Computed values

Na3As (space group P63/mmc, no. 194) by r2SCAN meta-GGA => shear modulus G 16 GPa, Young's modulus (Y) 39 GPa
Ge3O3N2 (space group Cmc21, no. 36), wavelength: 248, thickness: 2000, diameter: 50, bias: 3, gap: HSE06, bands: hse06 by HSE06, with r2SCAN's spin-orbit correction => computed band gap energy Eg of the photodiode material 3.55 eV
KSnS2 (space group R-3m, no. 166) by r2SCAN, for the best-conducting or the mean polarisation => ħω at interband Im ε = 1 (best-conducting or mean polarization) 2.33 eV, lowest plasmon resonance energy (max-conductivity or avg. polarization) 1.17 eV
Rb2GaAlSn4 (space group P21, no. 4) by Boltzmann equation in r2SCAN => wave-like tunneling fraction of the lattice thermal conductivity at 300 K from the Boltzmann transport equation with r2SCAN 15.14 %, r2SCAN Boltzmann-transport lattice thermal conductivity anisotropy (highest/lowest direction) at 300 K 1.44, minimum principal component of κph(300 K) from the BTE at the r²SCAN level 0.70 W/m-K, mean relative phonon linewidth at 300 K (BTE, r2SCAN) 3.02 %, mean κ_lat at T = 300 K obtained by solving the phonon Boltzmann equation with r2SCAN force constants 0.90 W/m-K
BaOs2As2 (space group I4/mmm, no. 139) by revTPSS => density 10.51 g/cm3, DOS at the Fermi level 0.44 per eV per atom
Ca2Bi2O5 (space group P-1) by HSE06 hybrid DFT => computed electronic band gap 3.8 eV
Mg5GeS6 (space group P-3m1) by HSE06+D3 => computed min. direct gap 2.66 eV, density 3.11 g/cm3, energy above the convex hull of competing phases 46 meV per atom
CsSn2GeSb3 (space group Pnma), temperature: 300 by r2SCAN meta-GGA => lattice thermal conductivity along the most conductive direction at 300 K (BTE, r2SCAN) 1.85 W/m-K, isotopically pure average lattice thermal conductivity at 300 K (r2SCAN, BTE) 0.85 W/m-K, four-phonon contribution to the total scattering rate of heat-carrying phonons at 300 K (BTE, r2SCAN) 15.4 %, thermal-conductivity-weighted median phonon mean free path at 300 K from r2SCAN BTE calculations 10.1 nm, a-axis lattice thermal conductivity at 300 K (r2SCAN, phonon BTE) 0.45 W/m-K, κL along b at 300 K (r2SCAN, phonon BTE) 1.85 W/m-K
Cs2NaSbF6 (space group Fm-3m, no. 225) by r2SCAN meta-GGA => computed electronic band gap 4.6 eV
AgSn2SbTe2Se2 (space group Cmmm) by r2SCAN+rVV10 => formation enthalpy -0.2 eV/atom
Ca2PbGeTe4 (space group Cmmm, no. 65) by r2SCAN+rVV10 => B0 46 GPa
Fe2CoAs2P4 (space group P-1, no. 2) by r2SCAN meta-GGA => density 6.08 g/cm3
CuAu-ordered InAlAs2 (space group P-4m2) by r2SCAN+rVV10, quasi-harmonic to first order => mean αL (r²SCAN, 300–1000 K) 5.3 10⁻⁶/K, thermal pressure coefficient αK_T at 300 K calculated with r²SCAN 0.96 MPa/K, r2SCAN-calculated mean Grüneisen constant at 300 K 0.64, direction-averaged linear expansion coefficient αL(300 K) computed with the r2SCAN functional 4.7 10⁻⁶/K
BiTaO4 (space group P-1) by HSE06 hybrid DFT => formation enthalpy -2.2 eV/atom
ScTeI(001) surface (space group Pmmn, no. 59) by r2SCAN+D4 => E_vac − E_VBM 5.5 eV
YCuF4 (space group P4/nbm) by r2SCAN meta-GGA => volume per atom 13 A^3/atom